crystal & space group & method & remark & mean Fermi velocity ⟨vF⟩ [10⁵ m/s] \\
\hline
platinum monoboride & P4/nmm, #129 & TM & doubtful: the k-mesh, or the interpolation on it, may be too coarse & 4.200 \\
InSi & Cmcm, #63 & GAM & doubtful & 11.07 \\
GaNi2Ag & P4/mmm, #123 & DFT-HSE06 & doubtful & 5.298 \\
PdHf & P4/nmm, #129 & r2SCAN+rVV10 & doubtful & 2.758 \\